Calculated properties

Formula	System	Theory	net Bader charge on Zr in the ground state [e]	Bader charge difference Δq of Zr (defective minus pristine crystal) [e]
monoclinic ZrO2	H interstitial defect adjacent to Sr at the Zr position, charge -1, atom: Zr with 7 O at 2.13 to 2.19 Å and 1 H at 2.31 Å, 2.3 Å from the defect	r2SCAN	2.65	-0.01